bare (10-10) face of GaN, surface Ga atom (bonded to 3 N, and to O of the adsorbate; 0.1 Å below the adsorbate-free surface's top heavy atom) beside reacted AlMe2(OiPr) (split into C4H10AlO (on Ga and N) and CH3 (on Ga)), coverage 1.01 × 10¹⁴ cm⁻² by PBEsol ΔSCF on r2SCAN+rVV10 geometries (remark: its lab check passed, but had no case like this; its calibration, in a metal, may not carry over; other products may be lower) => core-level Ga 2p3/2 binding energy (from the vacuum level of the adsorbate-free surface, calibrated to one measured line) 1121.77 eV
SiO2/Si(001) stack, added C atom (bonded to 1 H at 1.11 Å and 3 Si at 1.95 to 1.96 Å; 4.0 Å into the Si from the interface) at C on Si's site with added H (charge 0; spin moment 1 μB; 3.7 Å into the Si from the interface) in a stack by HSE06 ΔSCF (remark: atoms' shifts narrowly missed their lab check; one small model of the interface; the mean of any spin-split line) => core-level C 1s binding energy (from the valence band maximum of Si, calibrated to one measured line) 283.35 eV
amorphous Ga-Zn-O with Ga:Zn = 5:1, O atom (bonded to 3 Ga and 1 Zn; 3.98 Å from the defect) at an O vacancy holding two H (charge 0; as two H on metals; the missing O was bonded to 3 Ga; nearest metals Ga at 1.7 Å, Ga at 1.9 Å, Ga at 2.3 Å, Ga at 3.3 Å and Ga at 3.4 Å) by r²SCAN (remark: not checked against measurements; a learned potential made the glass; with the core hole its sign may differ) => initial-state O 1s binding-energy shift (relative to its element's mean in the defect-free film) 0.02 eV, initial-state O 1s binding-energy shift (relative to the same atom without the defect) -0.02 eV
the first transition state in the aqueous cleavage of the Si-O bond of Si(C6H5)(OH)2-OSiH3 (a cluster model of a low-k film or a silane's monolayer) by acid hydrolysis with H3O⁺, 3 further explicit waters, etchant at 1 mol/L, associative path; at this point: Si-O forms and H transfer by B3LYP-D4/C-PCM => Si-O distance (bond to the leaving group) 1.815 Å, magnitude of the imaginary frequency 491 cm-1, Si-O distance (forming bond) 2.040 Å, angle between the forming bond and the bond to the leaving group 175 degrees
alpha-Al2O3 (R-3c), Nb on Al's site, charge +1, spin 1/2, about C1 symmetry, nucleus: Al with 6 O at 1.84 to 1.98 Å, 3.29 Å from the atom with the most spin by r2SCAN on HSE06 geometries (remark: the isotropic part lacks core polarization) => isotropic ²⁷Al hyperfine coupling a 21.8 MHz, axial ²⁷Al hyperfine coupling b (A∥ = a + 2b) 1.38 MHz
bare AlN(10-10), surface Al atom (bonded to 3 N, and to W of the adsorbate; 0.1 Å above the adsorbate-free surface's top heavy atom) beside reacted W(CO)6 (split into C6O5W (on Al and N) and O (on Al)), coverage 1.08 per nm² by r2SCAN on r2SCAN+rVV10 geometries (remark: other products may be lower) => Bader charge of Al (ground state) 2.33 e, Bader charge of Al (with the core hole, counting its charge) 2.22 e
H_i defect in amorphous In-Si-Zn oxide, cation ratio In:Si:Zn = 3:1:2, 145-atom model no. 6 by DD-PBE0 (remark: a learned potential made the glass; the activation energy is too high, to judge by measurements on In-Ga-Zn oxides) => long-range migration barrier from the deepest site (charge +1) 1.19 eV
amorphous mixed oxide of indium, gallium and zinc in the atomic proportions 2:1:2, hydroxyl's H at interstitial H (charge +1) by r²SCAN (remark: such values missed their lab check, which had only other elements; a learned potential made the glass; some sites aren't minima in HSE06; some sites include a lasting rearrangement of the glass) => size of the quadrupole coupling C_Q of ²H (mean over the 6 sites where its O is bonded to 2 In and 1 Zn) 0.212 MHz, size of the quadrupole coupling C_Q of ²H (mean over the 4 sites where its O is bonded to 1 In and 1 Zn) 0.230 MHz, size of the quadrupole coupling C_Q of ²H (mean over the 4 sites where its O is bonded to 1 In and 2 Zn) 0.266 MHz
reactant complex of the gas-phase ligand exchange Sc(Me-amd)Cp2 + AlH3 → ScHCp2 + AlH2(Me-amd), singlet; Me-amd: N,N'-dimethylacetamidinate by PBE0-D3(BJ)//ωB97X-D3(BJ) (remark: not checked against measurements) => enthalpy at 298 K relative to the separated reactants -104.4 kJ/mol
amorphous InGaZnO4 surface bearing 6.9 OH groups per nm², reaction O-H* + O-WCl4* → (O)2WCl3* + HCl (later ligand exchange; following O-H* + WCl5 → O-WCl4* + HCl; the grafted W is bonded to one O and one OH of the surface), A = 1.16 nm² per surface cell by HSE06-D3(BJ)//r2SCAN+rVV10 (remark: not checked against measurements; charge probably enters the slab's conduction band, so it's sensitive to the k-mesh and method; its electronic state is in doubt; may be largely strain; one patch of a glass that a learned potential made; other bonds change too; the initial surface has a lower form; the reference surface relaxed to a lower form; the starting fragment isn't quite the equation's) => reaction energy (to the separated products) 1.21 eV
GaAlAs2 (P-4m2) doped with silicon to 6.8×10²⁰ cm⁻³ (6.25% of the aluminum sites), non-SOC calculation, ordered alloy host at its undoped r2SCAN lattice constants, periodic neutral impurity array by r²SCAN (remark: the same calculation in HSE06 missed its lab check; the sampled k-points may miss some valleys) => Fermi level above the valence band edge 1.856 eV, rise of the absorption edge 0.341 eV, optical effective mass of the electrons 0.341 m_e, unscreened plasma energy 1.66 eV
Si self-diffusion along the Σ11 (113)[1-10] symmetric tilt grain boundary in diamond-cubic Si, charge state of the defect: 0 by PBEsol (remark: not checked against measurements; not relaxed in its magnetic state) => migration barrier of the Si vacancy (along [1-10]) 1.20 eV, migration barrier of the Si vacancy (along [33-2]) 1.20 eV
amorphous Ga-Zn-O with Ga:Zn = 2:1, O atom (neighbours Ga at 1.83 Å (which has 4 O), Ga at 1.85 Å (5 O), Ga at 1.98 Å (4 O); 2.53 Å from the defect) at interstitial H (charge -1; as H on metal; nearest metals Ga at 1.6 Å, Ga at 2.5 Å, Zn at 2.6 Å, Ga at 2.9 Å and Ga at 3.1 Å) by HSE06 ΔSCF on r2SCAN geometries (remark: not checked against measurements; a learned potential made the glass; usually not the lowest form at this charge; without the cell's charged background, about 0.2 eV higher per unit of positive charge) => core-level O 1s binding-energy shift (relative to its element's mean in the defect-free film) -0.17 eV
reactant complex of the gas-phase oxidative addition Cu(hfac) + HCl → CuH(hfac)Cl, singlet; hfac: hexafluoroacetylacetonate by ωB97M-V//ωB97X-D3(BJ) (remark: not checked against measurements) => enthalpy at 298 K relative to the separated reactants -58.4 kJ/mol
aqueous-phase F⁻ attack that cleaves the Si–N bond of the SiN_x model cluster Si(OH)3-NHSi(NH2)3, plus 3 explicit H2O, etchant conc. 1 M, proceeding associatively by LC-ωPBE-D3(BJ)/SMD//B3LYP-D4 (remark: this method missed its lab check) => Gibbs energy of the product complex relative to the separated reactants (25 °C) 10.7 kJ/mol
polar o-HfO2 co-doped on the cation sublattice with Sr (6.25%) and Nb (12.5%), mechanically free, single SQS configuration Hf26Nb4Sr2O64, uniform polarization flip, spacer layers turn polar and polar layers turn into spacers by PBEsol (remark: not checked against measurements) => switching barrier 53.5 meV per formula unit, energy of the reversed state relative to the start, with the dopants left in place 5.0 meV per formula unit, spontaneous polarization (half the charge switched along c) 51.5 μC/cm²
hafnium(IV) oxide (No. 137), vanadium at the hafnium position by HSE06 (remark: less sure for a partly filled d or f shell; a charge may not be stable; the host's gap may be too narrow; this method missed its lab check) => transition level above valence band (+1/0) 2.62 eV, transition level below conduction band (+1/0) 3.72 eV, transition level above valence band (0/-1) 2.83 eV, transition level below conduction band (0/-1) 3.51 eV
pentatitanium trisilicide (No. 193), vacancy-mediated Si self-diffusion jump, 3.97 Å hop along (0.39, 0.61, 0) in fractional coordinates by PBEsol (remark: not checked against measurements; not relaxed in its magnetic state; another atom leaves its site on the way) => energy barrier 5.23 eV
bixbyite-structure In2O3(111) fluorinated to 3.4 F per nm², ligand transfer F* + Al(CH3)3 → CH3* + AlF(CH3)2, which hands CH3 to a top In atom (originally bonded to 3 O and 3 F; already with 1 CH3 in place of as many F), surface area of 1.78 nm² per cell by r2SCAN+rVV10 (remark: this method missed its lab check on barriers; a higher saddle may lie on the way; other bonds change too; the barrier may be largely the molecule's release from another site; the reagent may bind far more strongly at the surface's O) => activation barrier (from the adsorbed state) 1.32 eV, overall barrier (largest rise from any state to a later one, desorption included) 2.57 eV
reaction HI* → H* + I* on Ir(111) precovered with 1.9 hfac per nm², 1.61 nm² cell, hfac: hexafluoroacetylacetonate by harmonic transition-state theory on optB88-vdW//rev-vdW-DF2 (remark: the same calculation in rev-vdW-DF2 missed its lab check on clean surfaces' barriers; any barrier to entering the layer is left out; the saddle is mainly another motion than the bond's breaking) => log10 of the reaction probability per collision from the gas (300 °C, if the layer doesn't block it) 0.0
slab of Al0.25Ga0.75N with Si3N4-covered polar faces, Al atom (bonded to 3 N at 1.87 to 1.88 Å and 1 Se at 2.38 Å; bonded to the added Se; 1.0 Å into the Al0.25Ga0.75N from the interface at the metal face (0001) of Al0.25Ga0.75N) at an N dangling bond (backed by two Si and one Al) with Se in place of the N (charge 0; 1.4 Å into the amorphous Si3N4 from the interface at the metal face (0001) of Al0.25Ga0.75N) in a stack by PBEsol ΔSCF on HSE06 geometries (remark: atoms' shifts narrowly missed their lab check; one small model of the interface; the frozen core made Al's shifts 12% off in test molecules) => core-level Al 2p binding-energy shift (relative to the same atom without the defect) -0.38 eV, initial-state part of the Al 2p shift (relative to the same atom without the defect) -0.24 eV, final-state (screening) part of the Al 2p shift (relative to the same atom without the defect) -0.14 eV
interface-adjacent O vacancy for o-HfO2(100) on a-SiO2, within a-SiO2, 3.0 Å beyond interface 1, first shell of 2 Si by HSE06 (remark: one site in one model) => net spin moment (charge state 0) 0.00 μB, shortest distance across the vacancy, Si-Si (charge state 0) 2.38 Å
ordered Mg0.5Zn0.5Se (No. 115), Si_i, ordered compound, μi set to the pure elements by r2SCAN+rVV10 with HSE06 band edges (remark: a lower state may be missing; not checked against measurements) => formation energy with Fermi level in mid gap 3.48 eV, most stable charge with Fermi level in mid gap 1 e
amorphous Ga-Zn-O with Ga:Zn = 1:2, Zn atom (bonded to 4 O; to 5 O without the defect; 3.73 Å from the defect) at interstitial H (charge -1; as H on metal; nearest metals Zn at 1.6 Å, Zn at 1.6 Å, Ga at 3.0 Å, Zn at 3.5 Å and Zn at 3.6 Å) by LAK on r2SCAN geometries (remark: such values missed their lab check; a learned potential made the glass; usually not the lowest form at this charge; includes a lasting rearrangement of the glass) => quadrupole coupling C_Q of ⁶⁷Zn -17.8 MHz